Calculated properties

* chalcopyrite ZnSnP2 (space group I-42d, No. 122), N_P defect, 1 in 16: PBEsol substitution energy 1.07 eV